First-principles data

La8Sb4AsSe3 (R-3m) by r2SCAN+rVV10 -> EFG tensor eigenvalue V_zz for As -1.38 ×10²¹ V/m², arsenic electric field gradient (EFG) asymmetry parameter 0.00, abs(C_Q) for As 10.4 MHz, highest pure quadrupole resonance frequency of arsenic 5.20 MHz, EFG tensor eigenvalue V_zz for Se -1.91 ×10²¹ V/m², selenium electric field gradient (EFG) asymmetry parameter 0.67
Ba2Ag3AuIn4 (P-4m2) by r²SCAN -> EFG tensor eigenvalue V_zz for Ba 0.59 ×10²¹ V/m², barium electric field gradient (EFG) asymmetry parameter 0.72, abs(C_Q) for Ba 3.36 MHz, highest pure quadrupole resonance frequency of barium 1.82 MHz
Mg2AgGe2 (P4/mbm) by r²SCAN -> EFG tensor eigenvalue V_zz for Mg 0.74 ×10²¹ V/m², magnesium electric field gradient (EFG) asymmetry parameter 0.27, abs(C_Q) for Mg 3.56 MHz, highest pure quadrupole resonance frequency of magnesium 1.05 MHz, EFG tensor eigenvalue V_zz for Ag 10.6 ×10²¹ V/m², silver electric field gradient (EFG) asymmetry parameter 0.00
CaFeGe2O6 (P21/c) by r2SCAN+U -> EFG tensor eigenvalue V_zz for Ca -3.28 ×10²¹ V/m², calcium electric field gradient (EFG) asymmetry parameter 0.19, abs(C_Q) for Ca 3.23 MHz, highest pure quadrupole resonance frequency of calcium 0.690 MHz, EFG tensor eigenvalue V_zz for Fe 16.4 ×10²¹ V/m², iron electric field gradient (EFG) asymmetry parameter 0.39
SrAl2Si2 (P63/mmc) by r²SCAN -> EFG tensor eigenvalue V_zz for Sr -3.22 ×10²¹ V/m², strontium electric field gradient (EFG) asymmetry parameter 0.00, abs(C_Q) for Sr 23.8 MHz, highest pure quadrupole resonance frequency of strontium 3.96 MHz, EFG tensor eigenvalue V_zz for Al 0.18 ×10²¹ V/m², aluminum electric field gradient (EFG) asymmetry parameter 0.00
Ca2ZnRhO6 (P21/c) by r²SCAN -> EFG tensor eigenvalue V_zz for Ca -2.10 ×10²¹ V/m², calcium electric field gradient (EFG) asymmetry parameter 0.25, abs(C_Q) for Ca 2.07 MHz, highest pure quadrupole resonance frequency of calcium 0.442 MHz, EFG tensor eigenvalue V_zz for Zn -1.65 ×10²¹ V/m², zinc electric field gradient (EFG) asymmetry parameter 0.33
V5MoGe2 (P-4m2) by r²SCAN -> EFG tensor eigenvalue V_zz for Mo 7.84 ×10²¹ V/m², molybdenum electric field gradient (EFG) asymmetry parameter 0.00, abs(C_Q) for Mo 4.17 MHz, highest pure quadrupole resonance frequency of molybdenum 1.25 MHz, EFG tensor eigenvalue V_zz for Ge 0.83 ×10²¹ V/m², germanium electric field gradient (EFG) asymmetry parameter 0.53
ScZrNi (Pnma) by r²SCAN -> EFG tensor eigenvalue V_zz for Sc -1.43 ×10²¹ V/m², scandium electric field gradient (EFG) asymmetry parameter 0.16, abs(C_Q) for Sc 7.62 MHz, highest pure quadrupole resonance frequency of scandium 1.63 MHz, EFG tensor eigenvalue V_zz for Zr 4.89 ×10²¹ V/m², zirconium electric field gradient (EFG) asymmetry parameter 0.38
Tl4Y3ScS8 (R-3m) by r2SCAN+rVV10 -> EFG tensor eigenvalue V_zz for Y 2.13 ×10²¹ V/m², yttrium electric field gradient (EFG) asymmetry parameter 0.23, EFG tensor eigenvalue V_zz for Sc 0.25 ×10²¹ V/m², scandium electric field gradient (EFG) asymmetry parameter 0.00, abs(C_Q) for Sc 1.35 MHz, highest pure quadrupole resonance frequency of scandium 0.290 MHz
rhodplumsite (Rh3Pb2S2) by r²SCAN -> EFG tensor eigenvalue V_zz for Rh 2.44 ×10²¹ V/m², rhodium electric field gradient (EFG) asymmetry parameter 0.65, EFG tensor eigenvalue V_zz for S -2.39 ×10²¹ V/m², sulfur electric field gradient (EFG) asymmetry parameter 0.00, abs(C_Q) for S 4.01 MHz, highest pure quadrupole resonance frequency of sulfur 2.01 MHz
Ni3Ga2Al (P-3m1) by r²SCAN -> EFG tensor eigenvalue V_zz for Ga 0.36 ×10²¹ V/m², gallium electric field gradient (EFG) asymmetry parameter 0.00, abs(C_Q) for Ga 1.49 MHz, highest pure quadrupole resonance frequency of gallium 0.743 MHz, EFG tensor eigenvalue V_zz for Al -0.17 ×10²¹ V/m², aluminum electric field gradient (EFG) asymmetry parameter 0.00
C28H22Cl2N2 (P-1) by r2SCAN+rVV10 -> EFG tensor eigenvalue V_zz for N 1.99 ×10²¹ V/m², nitrogen electric field gradient (EFG) asymmetry parameter 0.94, abs(C_Q) for N 0.984 MHz, highest pure quadrupole resonance frequency of nitrogen 0.969 MHz, EFG tensor eigenvalue V_zz for Cl 3.08 ×10²¹ V/m², chlorine electric field gradient (EFG) asymmetry parameter 0.11